{"formula": "clean (111) surface of Cu2O", "case": "surface Cu atom (bonded to 2 O; 0.6 Å below the adsorbate-free surface's top heavy atom) beside reacted 1,3-dimethylimidazol-2-ylidene (turned into C5H8N2O (with O from the slab, with no bond to the surface)), coverage = 0.81/nm2", "xc": "r2SCAN+rVV10", "remark": "another termination may be more stable; the surface is metastable, as it has a lower form; includes a rearrangement of the slab; other products may be lower", "shortest Cu–O bond length [angstrom]": 1.86, "d_max(Cu–O) [angstrom]": 1.87}